Simulation summary

Task: estimate the SG4 result for Cu5In (P-62m).
Answer: calculated energy band gap 0.00 eV

Task: estimate the DFT-LDA result for Al5NP3As (Imm2).
Answer: calculated energy band gap 1.10 eV